Compound  Space group  Case  Theory  Remark  Result
AlAs0.109Sb0.891  F-43m, no. 216  chemically disordered alloy  HSE06  -  calculated E_g (with SOC) 1.55 eV; smallest vertical energy gap at the Brillouin-zone points calculated 2.95 eV; calculated band gap bowing parameter 0.63 eV
GeSe0.5S1.5  I-42d  random alloy  HSE06  -  calculated E_g (with SOC) 2.97 eV
ZrS0.333Se2.667  P21/m, no. 11  chemically disordered alloy  HSE06  -  calculated E_g (with SOC) 1.12 eV; calculated E_g (direct) 1.44 eV; calculated band gap bowing parameter 0.28 eV
La3Nb0.7Sb0.3O7  Cmcm, no. 63  chemically disordered alloy  HSE06  The cell didn't keep the structure that is given, since the atoms of one kind of site moved 0.17 Å together, so its values are those of a distorted form  calculated E_g (with SOC) 4.58 eV; calculated E_g (direct) 4.66 eV